With r²SCAN+rVV10, we obtain for Pb5Te2I6 (C2/m) an average distance from the Te site to its 4 nearest neighbors of 3.086 Å. Calculations on chalcopyrite MgSiP2 (+1% axial strain in the [100] direction) with MVS yield a me* of 0.34 m_e. With PET-OMat-S (machine-learned potential), we obtain for the Hf-Rh-Ru compound Hf5RhRu4 (P4/mmm) ((001) in-plane biaxial strain of -1%) a volume per atom of 16.9 Å^3/atom. With HSEsol, we obtain for HfZr2Pt4As4 (I-42m) a calculated bandgap energy of 0.86 eV. Calculations on CaPdAs (calcium palladium arsenide) (P-6m2) with AM05 yield a volume per atom of 20.6 Å^3/atom. Calculations on HfPtNi2Al4 (R3m) with PBEsol yield a formation energy of -0.62 eV per atom. With WC, we obtain for vacancy-ordered double perovskite Cs2PtCl6 (-0.8% axial strain in the [110] direction) (remark: doubtful) a me* of 0.85 m_e. Calculations on FeGe6Se3Te4 (R3m) with r²SCAN+rVV10 yield a formation energy of -0.04 eV per atom. Calculations on Ca3MgZn2N2Sb2 (Pm) with HSE06 yield a calculated bandgap energy of 0.51 eV. Calculations on PuFe3B2 (plutonium iron boride) (P6/mmm) with PBEsol (remark: doubtful) yield a formation energy of -0.47 eV per atom. Calculations on the Y-Co-Ir-Pd compound Y2CoIr2Pd (C2/m) with HISS (remark: not the ground state) yield a volume per atom of 17.7 Å^3/atom. Calculations on Cu3SbTe4 (I-42m) with PET-OMat-S (machine-learned potential) yield an elastic constant C44 of 17.58 GPa, a Poisson's ratio (Hill) of 0.376, an aggregate compressional wave velocity VP of 3.376 km/s, a vt (polycrystal) of 1.507 km/s and a θD^el of 165.6 K.